Simulation summary

CoCuBaF6 (C2); PBEsol; unit cell dimension a 5.593 Å; b-axis lattice constant 9.010 Å; c-axis length 5.492 Å; volumetric mass density 4.491 g/cm^3; average nearest-neighbor distance ⟨dNN⟩ 2.021 Å; angle β between the conventional lattice vectors a and c 92.87 deg
CuNi6Ir (P4/mmm); r2SCAN; unit cell dimension a 3.564 Å; c-axis length 7.040 Å